Calculated properties

[MACE-MPA-0 (machine-learned potential)] B20 NiSi (P2_13), +2.4% axial strain in the [111] direction: strain energy = 3.441 meV per atom, axial stress under uniaxial loading (tensile positive) = 4.021 GPa
[PBE] ZnSnCSe (I2_12_12_1), +1.5% axial strain in the [010] direction: strain energy = 0.892 meV per atom, axial stress under uniaxial loading (tensile positive) = 1.035 GPa
[PET-OMat-S (machine-learned potential)] MgZnO2 (Pmmn), +2% biaxial strain in the (010) plane: strain energy = 5.273 meV per atom, avg. in-plane stress (+ = tension) = 4.056 GPa
[rigid-ion Morse (force field)] Ba2ZrTiO6 (P4/mmm), -1.6% axial strain in the [110] direction: strain energy = 2.803 meV per atom, axial stress under uniaxial loading (tensile positive) = -4.074 GPa
[PBEsol] orthorhombic Ba2SiO4 (Pnma), (010) biaxial strain, ε = -0.75%: strain energy = 1.003 meV per atom, avg. in-plane stress (+ = tension) = -1.198 GPa
[PET-MAD-S 1.6 (machine-learned potential)] CsPbI3 (P4/mbm), (001) biaxial strain, ε∥ = -4.5%, ε⊥ = 0: strain energy = 26.64 meV per atom, avg. in-plane stress (+ = tension) = -2.268 GPa
[PBE+D3(BJ)] Li2O (Fm-3m), (111) biaxial strain, ε = +2%: strain energy = 3.738 meV per atom, avg. in-plane stress (+ = tension) = 3.749 GPa
[optB88-vdW] CuGaBr4, sheet, +2% in-plane biaxial strain: strain energy = 4.729 meV per atom, average in-plane stress (tensile positive) = 0.859 N/m
[PET-OMAD-S (machine-learned potential)] HfZrC2 (R-3m), (0001) biaxial strain, ε = -1%: strain energy = 3.223 meV per atom, avg. in-plane stress (+ = tension) = -4.274 GPa
[SevenNet-l3i5 (machine-learned potential)] PbSn2Se3 (P-3m1), -1.5% axial strain in the [0001] direction: strain energy = 0.666 meV per atom, axial stress under uniaxial loading (tensile positive) = -0.490 GPa
[PBEsol] GaAlN2 (P3m1), +3% biaxial strain in the (0001) plane, other dimensions held: strain energy = 28.08 meV per atom, avg. in-plane stress (+ = tension) = 13.02 GPa
[SevenNet-l3i5+D3(BJ) (machine-learned potential)] ZrGeSi4N8 (R3m), (11-20) biaxial strain, ε = -1%: strain energy = 3.014 meV per atom, avg. in-plane stress (+ = tension) = -5.172 GPa
[PBEsol] NbP (I4_1md), (110) biaxial strain, ε = +0.75%: strain energy = 2.273 meV per atom, avg. in-plane stress (+ = tension) = 3.340 GPa
[r2SCAN] CoPdSi4 (R-3m), -3% axial strain along [0001] at fixed cross-section: strain energy = 9.523 meV per atom, axial stress under uniaxial loading (tensile positive) = -7.291 GPa
[PET-OMat-S (machine-learned potential)] B27 FeB, (001) biaxial strain, ε = -0.75%: strain energy = 1.256 meV per atom, avg. in-plane stress (+ = tension) = -3.401 GPa
[PET-MAD-S 1.6 (machine-learned potential)] Pb2SSe, sheet, +0.5% in-plane biaxial strain: strain energy = 0.383 meV per atom, average in-plane stress (tensile positive) = 0.259 N/m
[MACE-MPA-0 (machine-learned potential)] TiGeSi2O8 (Immm), +1% biaxial strain in the (100) plane: strain energy = 2.319 meV per atom, avg. in-plane stress (+ = tension) = 4.013 GPa
[CHGNet 0.3.0 (machine-learned potential)] C1b NiMnSb, +2.4% axial strain in the [001] direction: strain energy = 2.085 meV per atom, axial stress under uniaxial loading (tensile positive) = 1.435 GPa
[PET-MAD-S 1.6 (machine-learned potential)] HfZr3CN3 (R3m), -1.2% biaxial strain in the (0001) plane: strain energy = 4.507 meV per atom, avg. in-plane stress (+ = tension) = -4.965 GPa
[PBEsol] CoFe3 (P4/mmm), +1.5% biaxial strain in the (001) plane (remark: doubtful): strain energy = 3.735 meV per atom
[PET-OMat-S (machine-learned potential)] InPtZn (Imma), +1.2% uniaxial strain along [001]: strain energy = 0.969 meV per atom, axial stress under uniaxial loading (tensile positive) = 1.199 GPa
[PBE] Ga3B3N5As (Cm), +0.8% axial strain in the [100] direction: strain energy = 0.292 meV per atom, axial stress under uniaxial loading (tensile positive) = 0.956 GPa
[PBE] Cu2In2Se3S (C2), +0.8% axial strain in the [010] direction: strain energy = 0.074 meV per atom
[SevenNet-l3i5 (machine-learned potential)] Al2CTe (R3m), -3% axial strain in the [1-100] direction: strain energy = 5.722 meV per atom, axial stress under uniaxial loading (tensile positive) = -3.238 GPa